Simulation summary

Y6In2N (Fm-3m, cubic), Tl_In center, 1 in every 8 substituted by r2SCAN+SOC => substitution energy E_sub 0.26 eV
In5N3P2 (Cm), Sn substituting for In (site 3 of 5), 1 in 15 by r2SCAN+SOC (remark: doubtful: it includes the strain energy of another functional's geometry) => substitution energy E_sub 0.47 eV
L12 TiPt3 (Pm-3m), Sc substituting for Ti, 1 in 8 by DFT-PBEsol (remark: doubtful) => substitution energy E_sub -1.16 eV
LaV2Si2C (P4/mmm, tetragonal), Pb_Si center, 1 in every 8 substituted by DFT (r2SCAN) => substitution energy E_sub 1.75 eV
Mg3Sc9O2 (P-3m1, trigonal), Cu_Mg center (site 2 of 2), 1 in every 6 substituted by DFT (r2SCAN) => substitution energy E_sub -0.04 eV
Ca2AsH (Cmcm, orthorhombic), Bi_Ca center (12-fold site), 1 in every 16 substituted by hybrid DFT (HSE06) (remark: doubtful: it includes the strain energy of another functional's geometry) => substitution energy E_sub 3.29 eV
TaNi3 (P63/mmc), V substituting for Ta, 1 in 6 by DFT-PBEsol => substitution energy E_sub 0.57 eV
CdI2-type silicon(IV) sulfide (P-3m1, trigonal), Ir_Si center, 1 in every 9 substituted by DFT-PBEsol (remark: doubtful: it includes the strain energy of another functional's geometry) => substitution energy E_sub 0.52 eV
MAX-phase Ti2GaC, Br_C center, 1 in every 8 substituted by r2SCAN+SOC (remark: doubtful) => substitution energy E_sub 3.90 eV
K2N2F (P-1, triclinic), C_N center, 1 in every 14 substituted by DFT-PBEsol (remark: doubtful: the cell isn't fully relaxed) => substitution energy E_sub 0.10 eV
MgWPt2 (P4/mmm, tetragonal), Pb_Mg center, 1 in every 8 substituted by r2SCAN+SOC (remark: doubtful) => substitution energy E_sub 2.09 eV
ordered In0.125Ga0.25Al0.625P (Pm, monoclinic), Zn_Al center (site 3 of 5), 1 in every 10 substituted by DFT-PBEsol => substitution energy E_sub 1.41 eV
KSr2Nb3O9 (P-3m1, trigonal), Ca_Sr center, 1 in every 4 substituted by BEEF-vdW (remark: doubtful: it includes the strain energy of another functional's geometry) => substitution energy E_sub 0.46 eV
omega-titanium, As_Ti center (11-fold site), 1 in every 36 substituted by DFT (LDA) (remark: doubtful: it includes the strain energy of another functional's geometry) => substitution energy E_sub -1.56 eV
MoNiAl10 (R-3, rhombohedral), Mn_Ni center, 1 in every 4 substituted by SOGGA => substitution energy E_sub -0.58 eV
PdV2Te6, W_V center in a sheet, 1 in every 6 substituted by MACE-MPA-0 (machine-learned potential) (remark: doubtful: it relaxed to a cell whose proportions differ from the given one's by over 8%) => substitution energy E_sub 0.87 eV